{"formula": "zinc-blende indium phosphide", "case": "(V_P + N_P) complex, charge +1, atom: P with 4 In at 2.54 to 2.60 Å, 4.1 Å from the defect", "xc": "r2SCAN ΔSCF", "remark": "such values missed their lab check, which had only other elements; one k-point can split like atoms by about 0.3 eV", "change in phosphorus 2p binding energy from its perfect-crystal value [eV]": 0.40, "initial-state component of the phosphorus 2p XPS chemical shift, referenced to the defect-free host [eV]": 0.45, "final-state contribution to the P 2p core-level shift relative to the perfect crystal [eV]": -0.05}
{"formula": "HfSiO4", "sg": "I41/amd", "case": "P on Si's site next to Y on Hf's site, charge 0, atom: P with 4 O at 1.53 to 1.55 Å, part of the defect", "xc": "r2SCAN ΔSCF", "remark": "such values missed their lab check, which had only other elements", "P 2p BE shift referenced to the phosphorus-on-silicon defect with charge +1 [eV]": -0.44, "initial-state component of the P 2p XPS chemical shift, referenced to phosphorus substituting for silicon in the +1 charge state [eV]": -0.47, "core-hole screening contribution to the P 2p binding-energy shift with respect to substitutional P_Si with charge +1 [eV]": 0.03}
{"formula": "Al2O3/In-terminated InP(001)", "case": "added P atom (bonded to 3 O at 1.50 to 1.60 Å and 1 P at 2.16 Å; 0.4 Å into the InP from the interface) at P on In's site (charge +2; 0.4 Å into the InP from the interface) in a stack", "xc": "HSE06 ΔSCF", "remark": "atoms' shifts narrowly missed their lab check; one small model of the interface; includes a wider rearrangement of the stack; atoms move off their sites", "P 2p binding energy minus its average over interior sites of the InP without the defect [eV]": 5.29}